Within DFT-HSE06, M-type LuTaO4 (-1.6% (001) biaxial strain) is found to have a computed band gap of 5.64 eV.
CuAu-ordered CuInS2 (+2% (100) biaxial strain) was studied in MACE-MPA-0 (machine-learned potential), where its energy relative to the unstrained cell equals 5.918 meV/atom and its mean in-plane stress, positive in tension equals 2.140 GPa.